Relaxed structures from a DFT study of Zr on B's site at the coherent twin boundary on (111) in BAs (F-43m); a rotation twin

They can include metastable forms, forms that only their symmetry keeps from distorting, and reference structures, such as a clean host or a free molecule. Many lattices were held, and may come from another functional. Learned potentials proposed many of the starting structures, and made any amorphous part.

A periodic cell with the fault and a point defect at one site (144 As, 143 B and 1 Zr atoms, charge +1), relaxed in r2SCAN:
288
Lattice="10.1538 -5.8623 0 0 11.7246 0 0 0 33.2042" pbc="T T T"
B 5.025 2.901 0.008
As 3.515 -0.371 1.822
As 1.437 3.228 1.823
As 8.419 -2.936 2.034
As 6.775 -0.006 2.043
As 10.105 0.065 2.044
As 3.384 5.869 2.043
As 10.15 5.859 2.013
As 5.11 8.717 2.044
As 1.668 8.757 2.034
As 4.92 2.839 2.11
As 8.416 2.937 2.051
As 6.752 5.818 2.05
B 10.118 -3.871 2.71
B 5.171 -1.087 2.747
B 8.46 -0.976 2.745
B 10.105 1.985 2.745
B 8.452 4.879 2.749
B 1.645 5.02 2.747
B 3.386 7.813 2.745
B 6.773 7.757 2.745
B 1.707 10.696 2.71
B 6.71 1.95 2.754
B 5.044 4.834 2.754
Zr 2.573 1.485 3.081
As 6.795 -3.903 4.822
As 1.739 -0.978 4.829
As 5.107 -0.98 4.831
As 8.478 -0.961 4.822
As 0.024 1.993 4.829
As 6.802 1.962 4.833
As 1.706 4.91 4.831
As 5.101 4.907 4.833
As 8.478 4.894 4.82
As 0.019 7.834 4.822
As 3.408 7.82 4.822
As 3.543 2.044 5.241
B 8.487 -4.884 5.517
B 3.424 -1.955 5.526
B 6.8 -1.949 5.524
B 8.491 0.991 5.527
B 0.021 3.94 5.526
B 6.788 3.918 5.526
B 1.713 6.861 5.525
B 5.105 6.855 5.527
B 0.014 9.79 5.517
B 5.195 0.944 5.629
B 1.733 0.999 5.58
B 3.417 4.025 5.629
As 8.491 -4.873 7.595
As 3.412 -1.945 7.602
As 6.8 -1.945 7.602
As 1.71 0.986 7.638
As 8.492 0.988 7.603
As 0.023 3.926 7.602
As 6.795 3.922 7.599
As 1.717 6.86 7.602
As 5.103 6.858 7.602
As 0.026 9.788 7.595
As 5.151 0.961 7.673
As 3.409 3.978 7.673
B 5.108 -2.917 8.292
B 8.489 -2.922 8.288
B 0.017 0.008 8.304
B 3.42 0.005 8.302
B 6.829 -0.006 8.335
B 5.109 2.948 8.305
B 8.488 2.943 8.287
B 1.715 2.957 8.302
B 0.029 5.88 8.292
B 3.41 5.915 8.335
B 6.794 5.877 8.287
B 1.715 8.81 8.288
As 5.101 -2.917 10.387
As 8.485 -2.923 10.384
As 0.017 0.008 10.393
As 3.407 0.008 10.393
As 6.807 0.003 10.41
As 1.712 2.944 10.393
As 5.102 2.944 10.395
As 8.484 2.942 10.383
As 0.026 5.874 10.387
As 3.407 5.892 10.41
As 6.791 5.875 10.383
As 1.712 8.807 10.384
B 8.48 -4.875 11.079
B 3.405 -1.945 11.079
B 6.794 -1.95 11.087
B 1.712 0.987 11.08
B 5.103 0.985 11.081
B 8.491 0.989 11.087
B 0.019 3.92 11.079
B 3.406 3.925 11.082
B 6.794 3.921 11.078
B 1.71 6.857 11.087
B 5.104 6.857 11.086
B 0.02 9.78 11.079
As 8.478 -4.877 13.146
As 3.401 -1.947 13.146
As 1.709 0.985 13.147
As 5.095 0.985 13.147
As 0.016 3.917 13.146
As 3.402 3.918 13.148
As 6.788 3.918 13.145
As 0.017 9.778 13.147
As 6.788 -1.949 13.151
As 8.483 0.988 13.151
As 1.707 6.851 13.151
As 5.098 6.85 13.151
B 6.787 -3.901 13.838
B 1.708 -0.97 13.831
B 5.093 -0.97 13.832
B 8.478 -0.969 13.833
B 0.015 1.962 13.831
B 3.4 1.962 13.832
B 6.786 1.963 13.831
B 1.707 4.894 13.832
B 5.094 4.894 13.831
B 8.478 4.894 13.832
B 0.016 7.826 13.838
B 3.401 7.825 13.833
As 6.781 -3.903 15.905
As 1.703 -0.972 15.901
As 5.088 -0.972 15.901
As 8.473 -0.971 15.902
As 0.011 1.96 15.901
As 3.395 1.96 15.901
As 6.781 1.96 15.901
As 1.703 4.891 15.901
As 5.088 4.891 15.901
As 8.473 4.891 15.901
As 0.011 7.823 15.905
As 3.396 7.822 15.902
B 5.087 -2.926 16.588
B 8.472 -2.926 16.588
B 0.01 0.005 16.587
B 3.394 0.005 16.587
B 6.779 0.005 16.587
B 1.702 2.936 16.587
B 5.087 2.936 16.586
B 8.471 2.937 16.588
B 0.01 5.867 16.588
B 3.394 5.867 16.587
B 6.779 5.867 16.588
B 1.702 8.799 16.588
As 5.081 -2.928 18.656
As 8.466 -2.929 18.657
As 0.004 0.003 18.655
As 3.389 0.003 18.656
As 6.773 0.003 18.656
As 1.696 2.934 18.656
As 5.081 2.934 18.655
As 8.465 2.934 18.656
As 0.004 5.865 18.656
As 3.389 5.865 18.656
As 6.773 5.864 18.656
As 1.697 8.797 18.656
B 8.465 -4.883 19.342
B 3.387 -1.952 19.342
B 6.772 -1.952 19.342
B 1.695 0.979 19.342
B 5.08 0.979 19.342
B 8.464 0.979 19.342
B 0.003 3.91 19.343
B 3.388 3.91 19.342
B 6.772 3.91 19.342
B 1.695 6.841 19.342
B 5.08 6.841 19.342
B 0.003 9.773 19.342
As 6.766 -1.955 21.411
As 10.151 -1.955 21.411
As 1.69 0.977 21.411
As 5.074 0.977 21.411
As 8.459 0.977 21.41
As 3.382 3.908 21.41
As 6.767 3.908 21.41
As 10.151 3.908 21.411
As 1.69 6.839 21.411
As 5.074 6.839 21.41
As 8.459 6.839 21.411
As 3.382 9.77 21.41
B 10.15 -3.909 22.098
B 5.072 -0.978 22.097
B 8.457 -0.978 22.097
B 3.381 1.953 22.098
B 6.766 1.954 22.096
B 10.15 1.954 22.097
B 1.688 4.884 22.097
B 5.074 4.884 22.096
B 8.458 4.884 22.097
B 3.381 7.815 22.097
B 6.766 7.815 22.097
B 1.688 10.747 22.098
As 10.144 -3.912 24.165
As 5.067 -0.981 24.163
As 8.452 -0.98 24.164
As 3.376 1.95 24.165
As 6.761 1.952 24.163
As 10.145 1.951 24.164
As 1.683 4.881 24.163
As 5.07 4.881 24.162
As 8.452 4.882 24.164
As 3.376 7.812 24.163
As 6.761 7.813 24.164
As 1.683 10.744 24.165
B 6.757 -0.002 24.848
B 3.375 5.855 24.848
B 8.451 -2.935 24.853
B 3.374 -0.004 24.854
B 10.144 -0.003 24.852
B 1.682 2.927 24.854
B 5.067 2.927 24.853
B 8.452 2.928 24.854
B 6.76 5.858 24.854
B 10.142 5.857 24.854
B 1.682 8.789 24.853
B 5.068 8.789 24.852
As 8.444 -2.937 26.942
As 3.368 -0.008 26.945
As 6.749 -0.003 26.934
As 10.137 -0.006 26.941
As 1.676 2.923 26.945
As 5.062 2.924 26.943
As 8.446 2.925 26.945
As 3.371 5.849 26.934
As 6.755 5.855 26.945
As 10.135 5.853 26.944
As 1.677 8.783 26.942
As 5.062 8.784 26.942
B 10.135 -3.918 27.635
B 5.062 -0.986 27.633
B 8.436 -0.978 27.624
B 3.369 1.947 27.638
B 6.754 1.948 27.636
B 10.138 1.947 27.639
B 1.676 4.879 27.633
B 5.063 4.877 27.636
B 8.443 4.876 27.645
B 3.37 7.797 27.624
B 6.754 7.808 27.639
B 1.674 10.738 27.635
As 10.128 -3.918 29.698
As 5.057 -0.992 29.697
As 8.424 -0.976 29.681
As 3.368 1.945 29.704
As 6.75 1.946 29.703
As 10.134 1.944 29.707
As 1.669 4.876 29.696
As 5.06 4.873 29.703
As 8.437 4.872 29.716
As 3.367 7.785 29.681
As 6.75 7.805 29.707
As 1.67 10.731 29.699
B 10.107 -1.949 30.347
B 3.365 9.728 30.347
B 6.748 -1.964 30.393
B 1.672 0.966 30.384
B 5.062 0.965 30.388
B 8.439 0.971 30.395
B 3.366 3.903 30.388
B 6.742 3.893 30.411
B 10.131 3.896 30.4
B 1.672 6.826 30.393
B 5.06 6.823 30.395
B 8.44 6.827 30.4
As 10.087 -1.938 32.393
As 3.366 9.704 32.394
As 6.747 -1.965 32.468
As 1.672 0.965 32.452
As 5.068 0.965 32.456
As 8.437 0.975 32.47
As 3.37 3.907 32.457
As 6.726 3.883 32.493
As 10.128 3.893 32.473
As 1.671 6.825 32.468
As 5.064 6.819 32.47
As 8.436 6.824 32.473
B 3.383 -0.075 33.028
B 1.626 2.967 33.028
B 10.14 5.854 33.147
B 8.438 -2.943 33.155
B 6.755 -0.013 33.168
B 10.127 0.001 33.16
B 8.43 2.925 33.177
B 6.749 5.837 33.177
B 3.367 5.856 33.168
B 1.671 8.778 33.155
B 5.065 8.769 33.16

A periodic cell with the fault and a point defect at one site (144 As, 143 B and 1 Zr atoms, charge +1), relaxed in r2SCAN:
288
Lattice="10.1538 -5.8623 0 0 11.7246 0 0 0 33.2042" pbc="T T T"
B 5.072 -2.928 0
B 8.4 -2.802 0.02
B 3.527 -0.011 0.02
B 6.77 0 0.006
B 8.381 2.814 0.02
B 5.083 2.935 0
B 1.754 3.06 0.02
B 0.001 5.856 0
B 3.385 5.863 0.006
B 6.627 5.851 0.02
B 1.774 8.676 0.02
As 0.001 0 1.878
As 5.075 -2.929 2.073
As 8.455 -2.917 2.078
As 3.401 -0.001 2.078
As 6.77 0 2.076
As 1.7 2.946 2.078
As 5.08 2.933 2.073
As 8.453 2.918 2.078
As 0.001 5.859 2.073
As 3.386 5.862 2.076
As 6.754 5.861 2.079
As 1.702 8.781 2.078
B 1.674 -0.966 2.702
B 0.001 1.932 2.702
B 8.482 4.897 2.702
B 6.765 -3.905 2.758
B 5.085 -0.979 2.768
B 8.461 -0.97 2.769
B 6.765 1.95 2.768
B 3.39 1.957 2.757
B 1.695 4.893 2.768
B 5.071 4.883 2.769
B 0.001 7.811 2.757
B 3.391 7.812 2.768
As 6.77 -3.908 4.829
As 1.685 -0.973 4.793
As 5.079 -0.978 4.835
As 8.463 -0.975 4.835
As 0.001 1.945 4.793
As 3.385 1.954 4.829
As 6.768 1.954 4.835
As 1.693 4.887 4.835
As 5.076 4.884 4.835
As 8.47 4.89 4.793
As 0.001 7.817 4.828
As 3.387 7.816 4.835
B 8.466 -4.887 5.5
B 6.771 -1.955 5.52
B 3.379 -1.95 5.505
B 1.689 0.975 5.499
B 5.077 0.977 5.519
B 8.463 0.979 5.519
B 0.001 3.9 5.505
B 3.385 3.908 5.52
B 6.777 3.913 5.505
B 1.693 6.841 5.519
B 5.079 6.839 5.52
B 0.001 9.775 5.499
As 8.465 -4.887 7.576
As 3.381 -1.951 7.579
As 6.77 -1.955 7.588
As 1.691 0.975 7.575
As 5.077 0.978 7.587
As 8.463 0.978 7.587
As 0.001 3.903 7.579
As 3.385 3.907 7.588
As 6.774 3.911 7.58
As 1.692 6.84 7.587
As 5.078 6.84 7.588
As 0.001 9.774 7.576
B 5.075 -2.929 8.272
B 8.463 -2.934 8.272
B 0.001 0 8.27
B 3.383 0.001 8.272
B 6.77 0.001 8.275
B 1.692 2.928 8.271
B 5.08 2.933 8.272
B 8.465 2.934 8.271
B 0.001 5.86 8.272
B 3.385 5.862 8.275
B 6.773 5.864 8.272
B 1.691 8.796 8.271
As 5.076 -2.93 10.366
As 8.463 -2.932 10.366
As 0.001 0 10.365
As 3.384 0.001 10.366
As 6.77 0.001 10.368
As 1.693 2.93 10.365
As 5.079 2.933 10.366
As 8.464 2.932 10.365
As 0.001 5.861 10.366
As 3.385 5.863 10.368
As 6.772 5.863 10.366
As 1.692 8.795 10.365
B 8.463 -4.885 11.061
B 3.384 -1.953 11.06
B 6.77 -1.954 11.06
B 1.692 0.977 11.061
B 5.077 0.978 11.06
B 8.463 0.978 11.06
B 0.001 3.908 11.061
B 3.385 3.908 11.06
B 6.771 3.909 11.06
B 1.693 6.84 11.06
B 5.078 6.84 11.06
B 0.001 9.772 11.061
As 8.462 -4.884 13.13
As 3.385 -1.953 13.13
As 6.77 -1.954 13.129
As 1.693 0.978 13.13
As 5.077 0.978 13.129
As 8.462 0.978 13.13
As 0.001 3.908 13.13
As 3.385 3.908 13.13
As 6.77 3.909 13.13
As 1.693 6.84 13.129
As 5.078 6.84 13.129
As 0 9.771 13.13
B 6.77 -3.908 13.819
B 1.693 -0.976 13.819
B 5.077 -0.976 13.819
B 8.462 -0.977 13.819
B 0 1.955 13.82
B 3.385 1.955 13.819
B 6.77 1.955 13.819
B 1.693 4.886 13.819
B 5.078 4.886 13.818
B 8.462 4.886 13.82
B 0.001 7.817 13.819
B 3.385 7.817 13.819
As 6.769 -3.908 15.891
As 1.692 -0.976 15.891
As 5.077 -0.977 15.891
As 8.462 -0.977 15.891
As 0 1.955 15.892
As 3.385 1.955 15.892
As 6.769 1.955 15.891
As 1.693 4.886 15.891
As 5.077 4.886 15.891
As 8.462 4.886 15.892
As 0 7.817 15.892
As 3.385 7.817 15.891
B 5.077 -2.931 16.582
B 8.461 -2.931 16.582
B 0 0.001 16.582
B 3.385 0.001 16.581
B 6.769 0 16.581
B 1.693 2.932 16.582
B 5.077 2.932 16.581
B 8.462 2.932 16.581
B 0 5.862 16.581
B 3.385 5.863 16.581
B 6.769 5.863 16.582
B 1.692 8.794 16.581
As 5.076 -2.93 18.654
As 8.461 -2.93 18.654
As 0 0.001 18.654
As 3.384 0.001 18.653
As 6.769 0 18.654
As 1.692 2.932 18.654
As 5.077 2.932 18.654
As 8.461 2.932 18.653
As 0 5.863 18.654
As 3.385 5.863 18.654
As 6.769 5.863 18.654
As 1.692 8.794 18.653
B 8.461 -4.885 19.344
B 3.384 -1.953 19.344
B 6.768 -1.954 19.345
B 1.692 0.978 19.344
B 5.077 0.978 19.344
B 8.461 0.977 19.344
B 0 3.908 19.344
B 3.385 3.909 19.345
B 6.769 3.909 19.344
B 1.692 6.84 19.344
B 5.077 6.84 19.345
B 0 9.771 19.344
As 8.462 -4.885 21.417
As 3.384 -1.953 21.416
As 6.769 -1.953 21.417
As 1.692 0.978 21.416
As 5.077 0.978 21.416
As 8.462 0.977 21.416
As 0 3.908 21.417
As 3.385 3.909 21.417
As 6.77 3.909 21.417
As 1.692 6.84 21.416
As 5.077 6.841 21.417
As 0 9.771 21.416
B 6.769 -3.908 22.108
B 1.691 -0.976 22.107
B 5.076 -0.976 22.106
B 8.461 -0.977 22.107
B 0 1.954 22.107
B 3.384 1.955 22.107
B 6.77 1.955 22.106
B 1.692 4.885 22.107
B 5.077 4.887 22.107
B 8.462 4.886 22.107
B 0 7.817 22.108
B 3.383 7.817 22.106
As 6.77 -3.908 24.179
As 1.692 -0.976 24.178
As 5.076 -0.976 24.177
As 8.461 -0.978 24.177
As 0 1.953 24.178
As 3.385 1.954 24.179
As 6.77 1.955 24.177
As 1.692 4.885 24.177
As 5.078 4.887 24.177
As 8.463 4.886 24.178
As 0 7.817 24.179
As 3.383 7.817 24.177
B 5.075 -2.93 24.866
B 8.464 -2.932 24.871
B 0 0 24.874
B 3.383 -0.001 24.871
B 6.769 0.001 24.869
B 1.691 2.93 24.871
B 5.079 2.933 24.866
B 8.462 2.934 24.871
B 0 5.861 24.866
B 3.384 5.863 24.87
B 6.771 5.862 24.871
B 1.692 8.796 24.871
As 5.069 -2.927 26.956
As 8.459 -2.931 26.967
As 0 0 26.971
As 3.386 0.003 26.967
As 6.769 0 26.962
As 1.695 2.931 26.967
As 5.085 2.936 26.956
As 8.463 2.929 26.967
As 0 5.854 26.956
As 3.385 5.862 26.963
As 6.769 5.865 26.967
As 1.691 8.791 26.967
B 6.759 -3.902 27.649
B 3.396 1.961 27.65
B 1.688 -0.974 27.667
B 5.075 -0.976 27.661
B 8.461 -0.979 27.661
B 0 1.948 27.666
B 6.771 1.955 27.66
B 1.693 4.883 27.661
B 5.079 4.887 27.661
B 8.467 4.888 27.666
B 0 7.804 27.65
B 3.383 7.817 27.661
As 6.737 -3.89 29.709
As 5.079 -0.973 29.728
As 8.457 -0.978 29.728
As 3.417 1.972 29.709
As 6.772 1.95 29.727
As 1.697 4.884 29.728
As 5.076 4.889 29.728
As 0 7.779 29.709
As 3.382 7.813 29.728
As 1.716 -0.991 29.751
As 0 1.981 29.751
As 8.439 4.871 29.751
B 8.405 -4.853 30.427
B 3.402 -1.964 30.438
B 6.764 -1.943 30.429
B 1.75 1.01 30.427
B 5.09 0.976 30.429
B 8.455 0.966 30.429
B 0 3.928 30.438
B 3.391 3.919 30.429
B 6.753 3.898 30.438
B 1.699 6.828 30.428
B 5.065 6.838 30.429
B 0.001 9.704 30.427
Zr 0.001 0 32.194
As 8.074 -4.662 32.514
As 3.391 -1.958 32.506
As 6.72 -1.895 32.504
As 8.436 0.905 32.504
As 5.152 0.99 32.504
As 2.081 1.201 32.514
As 0 3.915 32.506
As 6.763 3.905 32.506
As 3.434 3.967 32.504
As 1.719 6.767 32.504
As 5.002 6.853 32.504
As 0 9.323 32.514

A periodic cell with the fault and a point defect at one site (144 As, 143 B and 1 Zr atoms, charge +1), relaxed in r2SCAN:
288
Lattice="10.1538 -5.8623 0 0 11.7246 0 0 0 33.2042" pbc="T T T"
Zr 10.128 5.841 0.053
As 5.074 -2.928 2.067
As 8.452 -2.923 2.077
As 3.397 0.007 2.077
As 6.77 0.001 2.071
As 1.704 2.94 2.077
As 5.082 2.934 2.067
As 8.464 2.92 2.076
As 0.001 5.858 2.067
As 3.386 5.863 2.071
As 6.761 5.87 2.076
As 1.694 8.781 2.077
As 0.007 0.006 2.515
B 6.764 -3.903 2.767
B 1.756 -1.011 2.847
B 5.083 -0.977 2.769
B 8.462 -0.971 2.768
B 0.002 2.027 2.848
B 3.392 1.959 2.767
B 6.767 1.953 2.768
B 1.695 4.891 2.769
B 5.075 4.885 2.768
B 8.407 4.854 2.844
B 0.002 7.81 2.767
B 3.39 7.815 2.768
As 6.768 -3.905 4.843
As 5.083 -0.979 4.846
As 8.463 -0.971 4.846
As 3.388 1.957 4.843
As 6.766 1.953 4.846
As 1.693 4.892 4.846
As 5.074 4.884 4.846
As 0.001 7.815 4.843
As 3.39 7.815 4.846
As 1.733 -0.999 4.904
As 0.001 2.001 4.904
As 8.425 4.865 4.902
B 8.457 -4.88 5.543
B 6.774 -1.952 5.533
B 1.7 0.982 5.543
B 5.078 0.975 5.533
B 8.461 0.981 5.533
B 3.383 3.91 5.533
B 1.696 6.843 5.533
B 5.079 6.837 5.533
B 0.002 9.764 5.543
B 3.414 -1.969 5.569
B 0.001 3.942 5.569
B 6.744 3.894 5.567
As 8.46 -4.882 7.612
As 3.399 -1.961 7.625
As 6.772 -1.953 7.605
As 1.697 0.98 7.612
As 5.077 0.977 7.605
As 8.462 0.98 7.605
As 0.001 3.925 7.625
As 3.384 3.909 7.605
As 6.758 3.902 7.624
As 1.694 6.842 7.605
As 5.079 6.839 7.605
As 0.001 9.768 7.611
B 5.087 -2.935 8.304
B 8.463 -2.926 8.298
B 0.001 0.001 8.293
B 3.389 -0.001 8.298
B 6.77 0.001 8.292
B 1.693 2.936 8.298
B 5.07 2.927 8.304
B 8.459 2.931 8.297
B 0.001 5.874 8.304
B 3.386 5.863 8.292
B 6.767 5.861 8.297
B 1.697 8.793 8.298
As 5.082 -2.933 10.391
As 8.462 -2.929 10.388
As 0.001 0.001 10.384
As 3.387 0.001 10.388
As 6.771 0.001 10.385
As 1.694 2.933 10.388
As 5.074 2.93 10.391
As 8.462 2.931 10.388
As 0.001 5.868 10.391
As 3.386 5.863 10.385
As 6.769 5.863 10.388
As 1.694 8.794 10.388
B 8.463 -4.884 11.077
B 3.387 -1.954 11.077
B 6.771 -1.952 11.08
B 1.693 0.978 11.077
B 5.078 0.977 11.079
B 8.461 0.979 11.08
B 0.001 3.911 11.077
B 3.385 3.91 11.079
B 6.769 3.908 11.077
B 1.695 6.841 11.08
B 5.078 6.839 11.08
B 0.001 9.771 11.077
As 8.463 -4.885 13.142
As 3.386 -1.954 13.143
As 6.771 -1.953 13.144
As 1.693 0.978 13.142
As 5.078 0.977 13.144
As 8.462 0.978 13.144
As 0.001 3.91 13.143
As 3.385 3.91 13.144
As 6.77 3.909 13.143
As 1.694 6.84 13.144
As 5.078 6.839 13.144
As 0.001 9.772 13.142
B 6.77 -3.908 13.828
B 1.693 -0.976 13.828
B 5.078 -0.977 13.829
B 8.463 -0.976 13.829
B 0.001 1.955 13.828
B 3.385 1.955 13.828
B 6.77 1.955 13.829
B 1.693 4.886 13.829
B 5.078 4.886 13.829
B 8.462 4.886 13.828
B 0.001 7.817 13.828
B 3.386 7.817 13.829
As 6.77 -3.908 15.896
As 1.693 -0.977 15.896
As 5.078 -0.977 15.897
As 8.462 -0.977 15.897
As 0.001 1.955 15.896
As 3.385 1.955 15.896
As 6.77 1.955 15.897
As 1.693 4.886 15.897
As 5.078 4.886 15.897
As 8.462 4.886 15.896
As 0.001 7.817 15.896
As 3.385 7.817 15.897
B 5.077 -2.931 16.583
B 8.462 -2.931 16.583
B 0 0 16.583
B 3.385 0 16.583
B 6.77 0 16.583
B 1.693 2.931 16.583
B 5.078 2.932 16.583
B 8.462 2.932 16.583
B 0 5.863 16.583
B 3.385 5.863 16.583
B 6.77 5.863 16.583
B 1.693 8.794 16.583
As 5.077 -2.931 18.651
As 8.462 -2.931 18.651
As 0.001 0 18.652
As 3.385 0.001 18.651
As 6.77 0 18.651
As 1.693 2.931 18.651
As 5.078 2.932 18.65
As 8.462 2.932 18.651
As 0 5.862 18.651
As 3.385 5.863 18.651
As 6.77 5.863 18.651
As 1.693 8.794 18.651
B 8.462 -4.885 19.338
B 3.385 -1.954 19.338
B 6.769 -1.954 19.337
B 1.693 0.977 19.338
B 5.077 0.978 19.337
B 8.462 0.977 19.337
B 0 3.908 19.338
B 3.385 3.908 19.337
B 6.77 3.909 19.338
B 1.692 6.839 19.337
B 5.077 6.84 19.337
B 0 9.771 19.338
As 8.462 -4.885 21.406
As 3.384 -1.954 21.406
As 6.769 -1.954 21.404
As 1.693 0.977 21.406
As 5.077 0.978 21.404
As 8.462 0.977 21.404
As 0 3.908 21.406
As 3.386 3.908 21.404
As 6.77 3.909 21.406
As 1.692 6.839 21.404
As 5.077 6.84 21.404
As 0 9.771 21.406
B 6.769 -3.908 22.093
B 1.692 -0.977 22.094
B 5.077 -0.976 22.091
B 8.46 -0.978 22.09
B 0 1.954 22.094
B 3.385 1.955 22.093
B 6.77 1.953 22.091
B 1.694 4.885 22.09
B 5.077 4.887 22.091
B 8.462 4.886 22.094
B 0 7.816 22.092
B 3.383 7.816 22.09
As 6.767 -3.907 24.159
As 1.692 -0.977 24.161
As 5.077 -0.975 24.156
As 8.46 -0.978 24.156
As 0 1.954 24.161
As 3.387 1.955 24.16
As 6.771 1.953 24.156
As 1.694 4.884 24.156
As 5.077 4.887 24.157
As 8.462 4.885 24.161
As 0 7.814 24.159
As 3.383 7.815 24.156
B 5.07 -2.928 24.841
B 8.461 -2.931 24.847
B 3.385 0 24.848
B 1.693 2.932 24.848
B 5.083 2.934 24.842
B 8.461 2.93 24.847
B 0 5.855 24.841
B 6.768 5.862 24.847
B 1.692 8.792 24.847
B 0 0 24.853
B 6.769 0 24.851
B 3.384 5.862 24.851
As 5.063 -2.924 26.926
As 8.456 -2.93 26.937
As 0 0 26.946
As 3.388 0.003 26.937
As 6.769 0 26.944
As 1.696 2.933 26.937
As 5.089 2.938 26.928
As 8.461 2.926 26.937
As -0.001 5.846 26.926
As 3.384 5.862 26.944
As 6.764 5.865 26.937
As 1.691 8.788 26.937
B 6.748 -3.897 27.606
B 1.695 -0.979 27.633
B 5.075 -0.975 27.639
B 8.46 -0.98 27.639
B 0 1.958 27.633
B 3.403 1.965 27.609
B 6.771 1.954 27.639
B 1.693 4.883 27.639
B 5.078 4.887 27.639
B 8.458 4.883 27.633
B 0 7.792 27.605
B 3.382 7.816 27.639
As 6.733 -3.888 29.655
As 1.703 -0.984 29.699
As 5.075 -0.973 29.71
As 8.458 -0.981 29.71
As -0.001 1.967 29.699
As 3.416 1.972 29.661
As 6.772 1.952 29.711
As 1.695 4.882 29.71
As 5.077 4.889 29.711
As 8.45 4.879 29.699
As -0.001 7.775 29.654
As 3.38 7.815 29.71
B 8.42 -4.861 30.315
B 1.73 0.999 30.323
B 0 9.721 30.314
B 3.388 -1.957 30.408
B 6.763 -1.949 30.406
B 5.082 0.979 30.407
B 8.459 0.97 30.406
B -0.001 3.913 30.408
B 3.389 3.912 30.407
B 6.765 3.906 30.407
B 1.694 6.832 30.406
B 5.07 6.841 30.406
As 8.158 -4.701 32.343
As 0.006 9.409 32.34
As 1.974 1.142 32.357
As 3.392 -1.958 32.484
As 6.736 -1.913 32.491
As 8.442 0.93 32.491
As 5.122 0.986 32.491
As 0 3.917 32.484
As 3.415 3.943 32.491
As 6.764 3.905 32.483
As 1.713 6.79 32.491
As 5.028 6.847 32.491
B 5.075 -2.929 33.193
B 8.424 -2.851 33.195
B 3.463 -0.005 33.196
B 6.766 0.001 33.197
B 5.08 2.933 33.193
B 8.417 2.863 33.193
B 1.727 3.003 33.196
B 0 5.86 33.193
B 3.385 5.859 33.197
B 6.689 5.859 33.193
B 1.743 8.721 33.195
